First-principles data

dangling bond on a Si atom bound to one other Si and two O atoms in the vicinity of the SiO$_{2}$ interface on (110) Si$_{0.75}$Ge$_{0.25}$ pseudomorphic to Si, 1.4 Å into the amorphous SiO2 from interface 1, total charge -1, reaction: Si-H + H in a bond of the channel → bare Si + H2 by r²SCAN + harmonic transition-state theory (remark: one path at one site in one model; the bonds that change differ from those named; the products have a lower arrangement; only H's modes are counted; no tunnelling; the same calculation in HSE06 missed its lab check) => kinetic isotope effect on the reverse rate constant, k$_{H}$/k$_{D}$, at 125 °C 4.1, kinetic isotope effect on the reverse rate constant, k$_{H}$/k$_{D}$, at 400 °C 2.7
a C dangling bond (backed by three Si) near the interface of Al2O3 on 4H-SiC(0001), 1.0 Å into the 4H-SiC from interface 2, the C face, (000-1), of 4H-SiC against Al2O3, total charge 0, reaction: C-H → bare C + H in a nearby bond by r²SCAN + harmonic transition-state theory (remark: one path at one site in one model; the products have a lower arrangement; only H's modes are counted; no tunnelling; the same calculation in HSE06 missed its lab check) => kinetic isotope effect on the reverse rate constant, k$_{H}$/k$_{D}$, at 125 °C 3.4, kinetic isotope effect on the reverse rate constant, k$_{H}$/k$_{D}$, at 400 °C 2.2
Si dangling bond with mixed back-bonding (two C, one N) near nitrided-SiO₂-covered 4H-SiC(11-20), 0.6 Å into the 4H-SiC from interface 1, total charge 0, reaction: Si-H + HF → Si-F + H2 by r²SCAN + harmonic transition-state theory (remark: one path at one site in one model; the products have a lower arrangement; only H's modes are counted; no tunnelling; not checked against measurements) => kinetic isotope effect on the reverse rate constant, k$_{H}$/k$_{D}$, at 125 °C 2.3, kinetic isotope effect on the reverse rate constant, k$_{H}$/k$_{D}$, at 400 °C 2.1
SiO$_{2}$ on Si(001), model 2, Si dangling bond (backed by three Si, a model of the Pb1 centre) near the interface, 1.1 Å into the Si from interface 2, total charge 0, reaction: Si-H → H in one of that atom's back bonds by r²SCAN + harmonic transition-state theory (remark: one path at one site in one model; the bonds that change differ from those named; an end point may not be fully relaxed; more than one step, with one saddle converged; the path dips below its end; only H's modes are counted; no tunnelling; the same calculation in HSE06 missed its lab check) => kinetic isotope effect on the reverse rate constant, k$_{H}$/k$_{D}$, at 125 °C 1.6, kinetic isotope effect on the reverse rate constant, k$_{H}$/k$_{D}$, at 400 °C 1.5
an O vacancy near the interface of amorphous Al2O3 on amorphous In3GaZn2O8, 1.4 Å into the amorphous Al2O3 from interface 2, total charge +1, reaction: H in the O vacancy → the vacancy + H on a nearby anion by r²SCAN + harmonic transition-state theory (remark: one path at one site in one model; the products have a lower arrangement; only H's modes are counted; no tunnelling; not checked against measurements) => kinetic isotope effect on the reverse rate constant, k$_{H}$/k$_{D}$, at 125 °C 3.5, kinetic isotope effect on the reverse rate constant, k$_{H}$/k$_{D}$, at 400 °C 2.2
a Si dangling bond (backed by two N and one O) near the interface of Si4O5N2 on Si(001), 4.1 Å into the amorphous Si4O5N2 from interface 1, total charge 0, reaction: Si-H → bare Si + H on a nearby anion by r²SCAN + harmonic transition-state theory (remark: one path at one site in one model; an end point may not be fully relaxed; more than one step, with one saddle converged; only H's modes are counted; no tunnelling; not checked against measurements) => kinetic isotope effect on the reverse rate constant, k$_{H}$/k$_{D}$, at 125 °C 3.8, kinetic isotope effect on the reverse rate constant, k$_{H}$/k$_{D}$, at 400 °C 2.4
an O vacancy near the interface of amorphous ZrO2 on amorphous SiO2, 1.2 Å into the amorphous ZrO2 from interface 1, total charge 0, reaction: the O vacancy + H2 → 2 H on its cations by r²SCAN + harmonic transition-state theory (remark: one path at one site in one model; the bonds that change differ from those named; the H2 is bound to the site; may include a change elsewhere in the stack; only H's modes are counted; no tunnelling; not checked against measurements) => kinetic isotope effect on the reverse rate constant, k$_{H}$/k$_{D}$, at 125 °C 1.4, kinetic isotope effect on the reverse rate constant, k$_{H}$/k$_{D}$, at 400 °C 1.4
O vacancy near the amorphous SiO$_{2}$/amorphous InGaZnO$_{4}$ interface (model 2), 5.3 Å into the amorphous SiO2 from interface 2, total charge +1, reaction: among the atoms of Si-H-Si, a step that breaks O-Si and Si-H and forms Si-Si and O-H by r²SCAN + harmonic transition-state theory (remark: one path at one site in one model; a more direct path may be much lower; an end point may not be fully relaxed; may include a change elsewhere in the stack; more than one step, with one saddle converged; the products have a lower arrangement; only H's modes are counted; no tunnelling; not checked against measurements) => kinetic isotope effect on the reverse rate constant, k$_{H}$/k$_{D}$, at 125 °C 3.7, kinetic isotope effect on the reverse rate constant, k$_{H}$/k$_{D}$, at 400 °C 2.4
O-vacancy defect near the interface of an amorphous HfO$_{2}$ film on amorphous InGaZn$_{4}$O$_{7}$, 6.7 Å into the amorphous InGaZn4O7 from interface 1, total charge +1, reaction: H in the O vacancy → the vacancy + H on a nearby anion by r²SCAN + harmonic transition-state theory (remark: one path at one site in one model; the products have a lower arrangement; only H's modes are counted; no tunnelling; not checked against measurements) => kinetic isotope effect on the reverse rate constant, k$_{H}$/k$_{D}$, at 125 °C 4.5, kinetic isotope effect on the reverse rate constant, k$_{H}$/k$_{D}$, at 400 °C 2.5
O vacancy near the amorphous-Al$_{2}$O$_{3}$/bixbyite-In$_{2}$O$_{3}$(001) interface, 0.0 Å into the bixbyite In2O3 from interface 1, total charge +1, reaction: H in the O vacancy → the vacancy + H on a nearby anion by r²SCAN + harmonic transition-state theory (remark: one path at one site in one model; the products have a lower arrangement; only H's modes are counted; no tunnelling; not checked against measurements) => kinetic isotope effect on the reverse rate constant, k$_{H}$/k$_{D}$, at 125 °C 4.5, kinetic isotope effect on the reverse rate constant, k$_{H}$/k$_{D}$, at 400 °C 2.6
Ga DB backed by three N atoms near the interface of Si$_{3}$N$_{4}$ with the polar faces of GaN, 0.6 Å into the GaN from interface 1, the Ga face, (0001), of GaN against Si3N4, total charge 0, reaction: Ga-H + HF → Ga-F + H2 by r²SCAN + harmonic transition-state theory (remark: one path at one site in one model; a doubtful saddle; no saddle lies above both ends; only H's modes are counted; no tunnelling; not checked against measurements) => kinetic isotope effect on the reverse rate constant, k$_{H}$/k$_{D}$, at 125 °C 1.4, kinetic isotope effect on the reverse rate constant, k$_{H}$/k$_{D}$, at 400 °C 1.3
three-coordinated Ge defect (2 × Ge, 1 × O neighbors) near the interface of Ge(001) with Al$_{2}$O$_{3}$, 0.3 Å into the Ge from interface 2, the lower (001) face of Ge against Al2O3, total charge 0, reaction: Ge• + HF → Ge-F + H by r²SCAN + harmonic transition-state theory (remark: one path at one site in one model; the released atom ends up bonded, not free; a doubtful saddle; no saddle lies above both ends; only H's modes are counted; no tunnelling; not checked against measurements) => kinetic isotope effect on the reverse rate constant, k$_{H}$/k$_{D}$, at 125 °C 1.3, kinetic isotope effect on the reverse rate constant, k$_{H}$/k$_{D}$, at 400 °C 1.2
dangling bond of Ge3≡Ge• type near the Ge(001)/HfO$_{2}$ interface, 0.7 Å into the Ge from interface 2, the lower (001) face of Ge against HfO2, total charge 0, reaction: Ge• + H2 → Ge-H + H by r²SCAN + harmonic transition-state theory (remark: one path at one site in one model; the released atom ends up bonded, not free; an end point may not be fully relaxed; more than one step, with one saddle converged; the path dips below its end; only H's modes are counted; no tunnelling; not checked against measurements) => kinetic isotope effect on the reverse rate constant, k$_{H}$/k$_{D}$, at 125 °C 2.7, kinetic isotope effect on the reverse rate constant, k$_{H}$/k$_{D}$, at 400 °C 1.9
O-vacancy defect near the interface of an amorphous HfO$_{2}$ film on amorphous In$_{3}$GaZn$_{2}$O$_{8}$, 0.0 Å into the amorphous HfO2 from interface 2, total charge 0, reaction: the O vacancy + H2 → 2 H on its cations by r²SCAN + harmonic transition-state theory (remark: one path at one site in one model; may include a change elsewhere in the stack; an end point may not be fully relaxed; only H's modes are counted; no tunnelling; not checked against measurements) => kinetic isotope effect on the reverse rate constant, k$_{H}$/k$_{D}$, at 125 °C 1.8, kinetic isotope effect on the reverse rate constant, k$_{H}$/k$_{D}$, at 400 °C 1.6
a regular O atom near the interface of amorphous HfO2 on amorphous InGaZnO4, 1.4 Å into the amorphous InGaZnO4 from interface 1, total charge +1, reaction: O-H → H on another O, sought towards the channel's middle by r²SCAN + harmonic transition-state theory (remark: one path at one site in one model; the products have a lower arrangement; only H's modes are counted, with one too many at the saddle; no tunnelling; not checked against measurements) => kinetic isotope effect on the reverse rate constant, k$_{H}$/k$_{D}$, at 125 °C 1.6, kinetic isotope effect on the reverse rate constant, k$_{H}$/k$_{D}$, at 400 °C 1.2
a regular Al-O bond near the interface of Al2O3 on As-terminated In0.5Ga0.5As(001), 1.0 Å into the amorphous Al2O3 from interface 1, the upper As-terminated (001) face of In0.5Ga0.5As against Al2O3, total charge 0, reaction: Al-O + H2O → Al-OH + H-O by r²SCAN + harmonic transition-state theory (remark: one path at one site in one model; the bonds that change differ from those named; only H's modes are counted; no tunnelling; not checked against measurements) => kinetic isotope effect on the reverse rate constant, k$_{H}$/k$_{D}$, at 125 °C 3.3, kinetic isotope effect on the reverse rate constant, k$_{H}$/k$_{D}$, at 400 °C 2.2
near-interface O vacancy in HfO$_{2}$/SiO$_{2}$/strained Si$_{0.75}$Ge$_{0.25}$(001) (in-plane lattice constant of Si), 0.7 Å into the amorphous SiO2 from interface 1, the upper (001) face of Si0.75Ge0.25 against SiO2, total charge +1, reaction: among the atoms of Si-H-Si, a step that breaks Si-H and forms Si-Si and O-H by r²SCAN + harmonic transition-state theory (remark: one path at one site in one model; a more direct path may be much lower; the products have a lower arrangement; only H's modes are counted; no tunnelling; not checked against measurements) => kinetic isotope effect on the reverse rate constant, k$_{H}$/k$_{D}$, at 125 °C 4.3, kinetic isotope effect on the reverse rate constant, k$_{H}$/k$_{D}$, at 400 °C 2.5
O vacancy near the interface of La-doped HfO2/SiO2 on Si(001), 1.8 Å into the amorphous HfO2 from interface 2, the first interface of SiO2 with HfO2, total charge +1, reaction: H in the O vacancy → the vacancy + H on a nearby anion by r²SCAN + harmonic transition-state theory (remark: one path at one site in one model; the products have a lower arrangement; only H's modes are counted; no tunnelling; not checked against measurements) => kinetic isotope effect on the reverse rate constant, k$_{H}$/k$_{D}$, at 125 °C 2.3, kinetic isotope effect on the reverse rate constant, k$_{H}$/k$_{D}$, at 400 °C 1.8
a Ga dangling bond (backed by three N) near the interface of SiO2 on the polar faces of Al0.25Ga0.75N, 0.6 Å into the Al0.25Ga0.75N from interface 1, the metal face, (0001), of Al0.25Ga0.75N against SiO2, total charge 0, reaction: among the atoms of Ga• + HF, a step that breaks O-H and forms O-H by r²SCAN + harmonic transition-state theory (remark: one path at one site in one model; a more direct path may be much lower; more than one step, with one saddle converged; only H's modes are counted; no tunnelling; not checked against measurements) => kinetic isotope effect on the reverse rate constant, k$_{H}$/k$_{D}$, at 125 °C 5.0, kinetic isotope effect on the reverse rate constant, k$_{H}$/k$_{D}$, at 400 °C 2.6
N dangling bond bonded to two Si, close to the interface of Si$_{3}$N$_{4}$ on polar Al$_{0.25}$Ga$_{0.75}$N faces, 2.4 Å into the amorphous Si3N4 from interface 2, the N face, (000-1), of Al0.25Ga0.75N against Si3N4, total charge 0, reaction: N• + H2 → N-H + H by r²SCAN + harmonic transition-state theory (remark: one path at one site in one model; an end point may not be fully relaxed; the end differs between HSE06 and r2SCAN; only H's modes are counted; no tunnelling; not checked against measurements) => kinetic isotope effect on the reverse rate constant, k$_{H}$/k$_{D}$, at 125 °C 3.5, kinetic isotope effect on the reverse rate constant, k$_{H}$/k$_{D}$, at 400 °C 2.3
dangling bond of Si3≡Si• type near the Si(001)/HfO$_{2}$ interface, 0.6 Å into the Si from interface 1, the upper (001) face of Si against HfO2, total charge +1, reaction: among the atoms of Si-H + H on an anion, a step that breaks Si-H and O-H and forms Si-H and O-H by r²SCAN + harmonic transition-state theory (remark: one path at one site in one model; a more direct path may be much lower; the end is hardly a minimum; the end differs between HSE06 and r2SCAN; only H's modes are counted; no tunnelling; the same calculation in HSE06 missed its lab check) => kinetic isotope effect on the reverse rate constant, k$_{H}$/k$_{D}$, at 125 °C 1.5, kinetic isotope effect on the reverse rate constant, k$_{H}$/k$_{D}$, at 400 °C 1.4
O-vacancy defect near the interface of an amorphous HfO$_{2}$ film on amorphous InGa$_{3}$Zn$_{2}$O$_{8}$, 6.3 Å into the amorphous InGa3Zn2O8 from interface 1, total charge +1, reaction: H in the O vacancy → the vacancy + H on a nearby anion by r²SCAN + harmonic transition-state theory (remark: one path at one site in one model; the products have a lower arrangement; only H's modes are counted; no tunnelling; not checked against measurements) => kinetic isotope effect on the reverse rate constant, k$_{H}$/k$_{D}$, at 125 °C 5.2, kinetic isotope effect on the reverse rate constant, k$_{H}$/k$_{D}$, at 400 °C 2.8
regular Si-O bond near the interface of SiO2 on the polar faces of GaN, 1.3 Å into the amorphous SiO2 from interface 1, the Ga face, (0001), of GaN against SiO2, total charge 0, reaction: Si-O + H2O → Si-OH + H-O by r²SCAN + harmonic transition-state theory (remark: one path at one site in one model; an end point may not be fully relaxed; more than one step, with one saddle converged; the products have a lower arrangement; only H's modes are counted, with one too many at the saddle; no tunnelling; not checked against measurements) => kinetic isotope effect on the reverse rate constant, k$_{H}$/k$_{D}$, at 125 °C 0.9, kinetic isotope effect on the reverse rate constant, k$_{H}$/k$_{D}$, at 400 °C 0.9